{"formula": "Co2TeO6", "sg": "No. 136", "xc": "r2SCAN", "volume [Å³/atom]": 9.6}
{"formula": "ZrTe2O8", "sg": "No. 12", "xc": "r2SCAN", "formation energy [eV/atom]": -1.61}
{"formula": "SrAg7FeV7F48", "sg": "No. 8", "xc": "r2SCANh", "remark": "the magnetic order is undecided", "magnetic moment [μB/atom]": 0.06}
{"formula": "Th2N", "sg": "No. 164", "xc": "r2SCAN", "magnetic moment [μB/atom]": 0.00}
{"formula": "Na6Zn3Si3Se8S4", "sg": "I-42m", "case": "face: (1 0 6)", "xc": "r2SCAN+rVV10", "mean surface energy of the equilibrium shape [J/m²]": 0.42, "share of the equilibrium shape on its main form of face [%]": 37, "flatness of the equilibrium shape": 1, "elongation of the equilibrium shape": 2.18, "sphericity of the equilibrium shape": 0.88, "formation energy of a 5 nm particle [eV per atom]": -0.907}
{"formula": "Ra2ZrTaO6", "sg": "No. 194", "case": "neutral vacancy on the O sublattice (VO)", "xc": "r2SCAN", "change of the net moment by a vacancy [μB]": 0.00}
{"formula": "Tl2Ho5In(AsO4)8", "sg": "No. 25", "xc": "r2SCAN+rVV10", "electron effective mass [m_e]": 0.45}
{"formula": "alpha-zinc sulphate", "xc": "HSE06", "least vertical distance from the electrons' band to the next, near its edge, in HSE06, up to 5 eV [eV]": 1.91}
{"formula": "Ge3Te2O12(01-12) surface", "sg": "No. 148", "xc": "r2SCAN", "surface energy [J/m2]": 1.04}
{"formula": "CuMgTeI", "sg": "No. 113", "xc": "HSE06", "volume [Å³/atom]": 31.3}
{"formula": "HfAuIn", "sg": "No. 216", "xc": "r2SCAN", "density [g/cm³]": 12.31, "energy above competing phases [meV/atom]": -56, "cohesive energy [eV/atom]": 4.59}
{"formula": "stillwellite-type BaBAsO5", "xc": "HSE06", "calculated band gap [eV]": 5.88}
{"formula": "Ti3SnC", "sg": "Cmcm", "case": "(010) surface", "xc": "r2SCAN", "adsorption energy of F by r2SCAN [eV]": -2.30}
{"formula": "KMn5Ge3", "sg": "No. 123", "xc": "r2SCAN", "mean surface energy of the equilibrium shape [J/m²]": 0.65, "share of the equilibrium shape on its main form of face [%]": 50, "flatness of the equilibrium shape": 2.75, "elongation of the equilibrium shape": 1, "sphericity of the equilibrium shape": 0.78, "formation energy of a 5 nm particle [eV per atom]": -0.012}
{"formula": "Ca2BeN2", "sg": "No. 72", "xc": "r2SCAN", "volume [Å³/atom]": 12.2}
{"formula": "CuMgHfNb7O21", "sg": "No. 1", "xc": "r2SCAN", "formation energy [eV/atom]": -2.85}
{"formula": "C8P4N12S8", "sg": "P-1", "xc": "the study of doping limits (r2SCAN+rVV10, against HSE06's band edges)", "n-type doping limit below the conduction-band bottom [eV]": 1.34, "p-type doping limit above the valence-band top [eV]": 0.57, "higher doping limit [eV]": 1.34}
{"formula": "Rb2In3Re5O20", "sg": "No. 15", "xc": "r2SCAN", "calculated least direct gap [eV]": 2.30}
{"formula": "BeGaAlO4", "sg": "No. 74", "xc": "r2SCAN", "density [g/cm³]": 4.70, "energy above competing phases [meV/atom]": 89, "cohesive energy [eV/atom]": 5.78}
{"formula": "lead tellurate", "sg": "No. 15", "xc": "r2SCAN+rVV10", "density [g/cm³]": 8.34, "energy above competing phases [meV/atom]": -49, "cohesive energy [eV/atom]": 4.10}
{"formula": "AgMg8Cd7Te16", "sg": "P1", "case": "(1-10) surface", "xc": "r2SCAN", "surface energy [J/m2]": 0.28}
{"formula": "Ti5MoSb3", "sg": "P63/mcm", "xc": "r2SCAN", "shear modulus [GPa]": 27, "Young's modulus [GPa]": 75}
{"formula": "K2SbOF5", "sg": "No. 8", "xc": "HSE06", "calculated band gap [eV]": 5.03}
{"formula": "PbLa7GaAl7O24(01-2) surface", "sg": "No. 1", "xc": "r2SCAN", "remark": "may be polar", "surface energy [J/m2]": 1.59}